At the optB86b-vdW on r²SCAN geometries level, Zn<sub>Hf</sub> in HfN [No. 225] (rich limits from the elemental reference phases or the onset of spontaneous vacancy formation, neglecting secondary compound phases) (remark: not checked against measurements) shows a heat of solution of bulk zinc at the Hf-rich limit of 3.13 eV and a heat of solution of bulk zinc at the N-rich limit of 1.47 eV. According to PBEsol on r²SCAN geometries, Cu_i in amorphous GeSe<sub>2</sub> (net charge -1, Fermi energy at midgap, cell average over ground-state sites) (remark: not checked against measurements; a learned potential made the glass; the guest binds to a flaw of the glass in some cells) has a solution energy with bulk copper as the reference state of -0.05 eV and a solution energy relative to a free Cu atom of -4.12 eV. At the PBEsol on r²SCAN geometries level, an extra Al atom in hydrogenated amorphous silicon carbonitride (SiCN:H) with 21% H (charge +2, Fermi level at mid-gap, mean over cells' lowest sites) (remark: not checked against measurements; the glass is a bond-switching model; the guest binds to a flaw of the glass in some cells; charge or spin leaves the guest in some cells; the glass settled further in some cells; this method may prefer other sites) shows a solution energy with bulk aluminum as the reference state of 0.15 eV and a solution energy relative to a free Al atom of -3.66 eV. According to r²SCAN+rVV10 on r²SCAN geometries, Cu_i in amorphous Ge<sub>2</sub>As<sub>3</sub>Se<sub>5</sub> (net charge -1, Fermi energy at midgap, cell average over ground-state sites) (remark: not checked against measurements; a learned potential made the glass; the guest binds to a flaw of the glass in some cells; the glass settled further in some cells) has a solution energy with bulk copper as the reference state of 0.46 eV and a solution energy relative to a free Cu atom of -3.67 eV.